tetragonal Sc2MgPt9 in No. 123 | r2SCAN | unscreened plasma frequency 4.86 eV | Fermi velocity vF (rms) 4.21 ×10⁵ m/s | resistivity–mean free path product (ρλ) 9.78 ×10⁻¹⁶ Ω m² | lowest plasma frequency ωp 4.20 eV | largest principal plasma frequency 5.16 eV | resistivity × MFP along the best axis 8.70 ×10⁻¹⁶ Ω m²
hexagonal HfCo6P4 in No. 187 | r2SCAN | unscreened plasma frequency 2.23 eV | Fermi velocity vF (rms) 2.77 ×10⁵ m/s | resistivity–mean free path product (ρλ) 30.2 ×10⁻¹⁶ Ω m² | lowest plasma frequency ωp 2.02 eV | largest principal plasma frequency 2.62 eV | resistivity × MFP along the best axis 21.4 ×10⁻¹⁶ Ω m²
tetragonal Pd2AgAs in No. 123 | r2SCAN | unscreened plasma frequency 5.63 eV | Fermi velocity vF (rms) 7.58 ×10⁵ m/s | resistivity–mean free path product (ρλ) 12.3 ×10⁻¹⁶ Ω m² | lowest plasma frequency ωp 5.06 eV | largest principal plasma frequency 6.62 eV | resistivity × MFP along the best axis 9.50 ×10⁻¹⁶ Ω m²
Ca3Mg7In4 in C2/m | r2SCAN | unscreened plasma frequency 3.56 eV | Fermi velocity vF (rms) 5.56 ×10⁵ m/s | resistivity–mean free path product (ρλ) 22.8 ×10⁻¹⁶ Ω m² | lowest plasma frequency ωp 3.13 eV | largest principal plasma frequency 3.97 eV | resistivity × MFP along the best axis 18.5 ×10⁻¹⁶ Ω m²
orthorhombic Ho3Ir in No. 62 | r2SCAN | unscreened plasma frequency 1.90 eV | Fermi velocity vF (rms) 2.03 ×10⁵ m/s | resistivity–mean free path product (ρλ) 30.9 ×10⁻¹⁶ Ω m² | lowest plasma frequency ωp 1.83 eV | largest principal plasma frequency 2.02 eV | resistivity × MFP along the best axis 29.8 ×10⁻¹⁶ Ω m²
tetragonal Ni4Pt4Cu5 in No. 87 | r2SCAN | unscreened plasma frequency 4.02 eV | Fermi velocity vF (rms) 3.20 ×10⁵ m/s | resistivity–mean free path product (ρλ) 14.1 ×10⁻¹⁶ Ω m² | lowest plasma frequency ωp 3.94 eV | largest principal plasma frequency 4.05 eV | resistivity × MFP along the best axis 13.5 ×10⁻¹⁶ Ω m²
orthorhombic La3ScIn2 in No. 65 | r2SCAN | unscreened plasma frequency 2.31 eV | Fermi velocity vF (rms) 2.65 ×10⁵ m/s | resistivity–mean free path product (ρλ) 26.6 ×10⁻¹⁶ Ω m² | lowest plasma frequency ωp 2.28 eV | largest principal plasma frequency 2.36 eV | resistivity × MFP along the best axis 25.4 ×10⁻¹⁶ Ω m²
orthorhombic V3Cr3Mn2 in No. 47 | r2SCAN | unscreened plasma frequency 4.09 eV | Fermi velocity vF (rms) 4.15 ×10⁵ m/s | resistivity–mean free path product (ρλ) 13.5 ×10⁻¹⁶ Ω m² | lowest plasma frequency ωp 3.66 eV | largest principal plasma frequency 4.77 eV | resistivity × MFP along the best axis 10.4 ×10⁻¹⁶ Ω m²
Ca2Co in C2/m | r2SCAN+rVV10 | unscreened plasma frequency 2.04 eV | Fermi velocity vF (rms) 2.51 ×10⁵ m/s | resistivity–mean free path product (ρλ) 32.5 ×10⁻¹⁶ Ω m² | lowest plasma frequency ωp 1.49 eV | largest principal plasma frequency 2.41 eV | resistivity × MFP along the best axis 23.3 ×10⁻¹⁶ Ω m²
monoclinic NiIrSe4 in No. 12 | r2SCAN+rVV10 | unscreened plasma frequency 3.41 eV | Fermi velocity vF (rms) 5.30 ×10⁵ m/s | resistivity–mean free path product (ρλ) 24.7 ×10⁻¹⁶ Ω m² | lowest plasma frequency ωp 2.68 eV | largest principal plasma frequency 3.79 eV | resistivity × MFP along the best axis 20.7 ×10⁻¹⁶ Ω m²
tetragonal Y4N3 in No. 139 | r2SCAN | unscreened plasma frequency 3.28 eV | Fermi velocity vF (rms) 4.93 ×10⁵ m/s | resistivity–mean free path product (ρλ) 23.3 ×10⁻¹⁶ Ω m² | lowest plasma frequency ωp 3.14 eV | largest principal plasma frequency 3.35 eV | resistivity × MFP along the best axis 21.8 ×10⁻¹⁶ Ω m²
orthorhombic ScIn2S4 in No. 74 | r2SCAN | unscreened plasma frequency 2.90 eV | Fermi velocity vF (rms) 4.38 ×10⁵ m/s | resistivity–mean free path product (ρλ) 26.1 ×10⁻¹⁶ Ω m² | lowest plasma frequency ωp 2.87 eV | largest principal plasma frequency 2.96 eV | resistivity × MFP along the best axis 25.0 ×10⁻¹⁶ Ω m²
orthorhombic SrPt2In5 in No. 71 | r2SCAN | unscreened plasma frequency 4.57 eV | Fermi velocity vF (rms) 8.64 ×10⁵ m/s | resistivity–mean free path product (ρλ) 21.5 ×10⁻¹⁶ Ω m² | lowest plasma frequency ωp 4.08 eV | largest principal plasma frequency 5.07 eV | resistivity × MFP along the best axis 17.0 ×10⁻¹⁶ Ω m²
tetragonal V2Fe5SiB2 in No. 127 | r2SCAN | unscreened plasma frequency 2.16 eV | Fermi velocity vF (rms) 2.54 ×10⁵ m/s | resistivity–mean free path product (ρλ) 28.5 ×10⁻¹⁶ Ω m² | lowest plasma frequency ωp 1.24 eV | largest principal plasma frequency 3.31 eV | resistivity × MFP along the best axis 13.2 ×10⁻¹⁶ Ω m²
CaLaY2Se4 in P2/m | r2SCAN+rVV10 | unscreened plasma frequency 4.41 eV | Fermi velocity vF (rms) 6.69 ×10⁵ m/s | resistivity–mean free path product (ρλ) 17.7 ×10⁻¹⁶ Ω m² | lowest plasma frequency ωp 4.20 eV | largest principal plasma frequency 4.72 eV | resistivity × MFP along the best axis 15.8 ×10⁻¹⁶ Ω m²
AgCu8Se6 in R-3 | r2SCAN | unscreened plasma frequency 2.44 eV | Fermi velocity vF (rms) 2.56 ×10⁵ m/s | resistivity–mean free path product (ρλ) 23.1 ×10⁻¹⁶ Ω m² | lowest plasma frequency ωp 1.56 eV | largest principal plasma frequency 2.78 eV | resistivity × MFP along the best axis 18.5 ×10⁻¹⁶ Ω m²
orthorhombic BaMg4Ag in No. 51 | r2SCAN | unscreened plasma frequency 3.93 eV | Fermi velocity vF (rms) 4.94 ×10⁵ m/s | resistivity–mean free path product (ρλ) 18.1 ×10⁻¹⁶ Ω m² | lowest plasma frequency ωp 2.42 eV | largest principal plasma frequency 4.86 eV | resistivity × MFP along the best axis 12.5 ×10⁻¹⁶ Ω m²
tetragonal Sc5ZrRh4 in No. 123 | r2SCAN | unscreened plasma frequency 3.51 eV | Fermi velocity vF (rms) 4.11 ×10⁵ m/s | resistivity–mean free path product (ρλ) 18.1 ×10⁻¹⁶ Ω m² | lowest plasma frequency ωp 2.55 eV | largest principal plasma frequency 3.90 eV | resistivity × MFP along the best axis 15.3 ×10⁻¹⁶ Ω m²
tetragonal Y2BC2 in No. 139 | r2SCAN | unscreened plasma frequency 4.05 eV | Fermi velocity vF (rms) 4.37 ×10⁵ m/s | resistivity–mean free path product (ρλ) 15.3 ×10⁻¹⁶ Ω m² | lowest plasma frequency ωp 2.87 eV | largest principal plasma frequency 5.71 eV | resistivity × MFP along the best axis 8.96 ×10⁻¹⁶ Ω m²
HfZr2Fe4As4 in Pm | r2SCAN | unscreened plasma frequency 1.04 eV | Fermi velocity vF (rms) 1.63 ×10⁵ m/s | resistivity–mean free path product (ρλ) 80.0 ×10⁻¹⁶ Ω m² | lowest plasma frequency ωp 0.76 eV | largest principal plasma frequency 1.20 eV | resistivity × MFP along the best axis 62.6 ×10⁻¹⁶ Ω m²
monoclinic Zn18Al11 in No. 8 | r2SCAN | unscreened plasma frequency 5.43 eV | Fermi velocity vF (rms) 7.97 ×10⁵ m/s | resistivity–mean free path product (ρλ) 14.8 ×10⁻¹⁶ Ω m² | lowest plasma frequency ωp 5.02 eV | largest principal plasma frequency 5.67 eV | resistivity × MFP along the best axis 14.0 ×10⁻¹⁶ Ω m²
orthorhombic La2NiAu3 in No. 25 | r2SCAN | unscreened plasma frequency 4.20 eV | Fermi velocity vF (rms) 4.75 ×10⁵ m/s | resistivity–mean free path product (ρλ) 14.1 ×10⁻¹⁶ Ω m² | lowest plasma frequency ωp 3.87 eV | largest principal plasma frequency 4.43 eV | resistivity × MFP along the best axis 12.0 ×10⁻¹⁶ Ω m²
rhombohedral Sc8PSe3S4 in No. 166 | r2SCAN | unscreened plasma frequency 3.67 eV | Fermi velocity vF (rms) 4.65 ×10⁵ m/s | resistivity–mean free path product (ρλ) 18.3 ×10⁻¹⁶ Ω m² | lowest plasma frequency ωp 3.55 eV | largest principal plasma frequency 3.73 eV | resistivity × MFP along the best axis 17.8 ×10⁻¹⁶ Ω m²
trigonal Ni2IrZn3 in No. 164 | r2SCAN | unscreened plasma frequency 4.69 eV | Fermi velocity vF (rms) 7.40 ×10⁵ m/s | resistivity–mean free path product (ρλ) 17.4 ×10⁻¹⁶ Ω m² | lowest plasma frequency ωp 4.24 eV | largest principal plasma frequency 4.90 eV | resistivity × MFP along the best axis 16.2 ×10⁻¹⁶ Ω m²